compound & space group & case & theory & result \\
\hline
Y₂AuAlO₅ & P31m, No. 157 & (101̄0) face & r²SCAN & ionization potential (IP) 4.5 eV \\
Zr₂InPbC & P3̄m1, No. 164 & - & r²SCAN+rVV10 & enthalpy of formation -0.6 eV per atom \\
Be₃Ge₂SiAs₆ & I4̄2d, No. 122 & - & r²SCAN+rVV10 & modulus of rigidity 60 GPa; E-modulus 145 GPa \\
YZr2VO8 & I-42m & (001) surface & r²SCAN & specific surface energy 0.9 J/m² \\
Nb₁₁Co₁₀Au₄Hg₄Sn₁₁ & Amm2, No. 38 & - & r²SCAN+rVV10 & enthalpy of formation -0.2 eV per atom \\
LiCuAl2S4 & P-4m2 & - & HSE & magnetization M 0.0 Bohr magnetons per atom \\
KCo₂Ge₂ & I4/mmm, No. 139 & - & r²SCAN & bulk modulus B 16 GPa \\
Sr2CoTaO6 & Cm & (010) surface & r²SCAN & specific surface energy 1.1 J/m² \\